We ran r²SCAN on LaAuAl (space group P-6m2) and found that its electronic density of states at the Fermi level N(E_F) is 0.55 per eV per atom. When Hf₂GeSb₃ (space group P4̄m2, #115) is calculated with r²SCAN, the electronic density of states at the Fermi level N(E_F) is 0.32 per eV per atom. When CaNi4Ga4 (space group P42/nmc) is calculated with r²SCAN, the electronic density of states at the Fermi level N(E_F) is 0.61 per eV per atom. We ran r²SCAN on LaMgPt2P2 (space group P-3m1) and found that its electronic density of states at the Fermi level N(E_F) is 0.20 per eV per atom. When V6FeIr (space group Amm2) is calculated with r²SCAN, the electronic density of states at the Fermi level N(E_F) is 0.59 per eV per atom. We ran r²SCAN on CrMo₂S₄ (space group C2/c, #15) and found that its electronic density of states at the Fermi level N(E_F) is 0.13 per eV per atom. When MgPd₃In₂ (space group P3̄m1, #164) is calculated with r²SCAN, the electronic density of states at the Fermi level N(E_F) is 0.33 per eV per atom. When La₂MgAlO₆ (space group R3̄, #148) is calculated with r²SCAN, the electronic density of states at the Fermi level N(E_F) is 0.37 per eV per atom. When Mg₂Pd₄InSn (space group R3̄m, #166) is calculated with r²SCAN, the electronic density of states at the Fermi level N(E_F) is 0.32 per eV per atom. When YAuZn₂Al (space group Imm2, #44) is calculated with r²SCAN, the electronic density of states at the Fermi level N(E_F) is 0.44 per eV per atom. We ran r²SCAN on MgHf₄InN₂ (space group P6̄m2, #187) and found that its electronic density of states at the Fermi level N(E_F) is 0.43 per eV per atom. We ran r²SCAN on CaYGa4 (space group P6/mmm) and found that its electronic density of states at the Fermi level N(E_F) is 0.24 per eV per atom.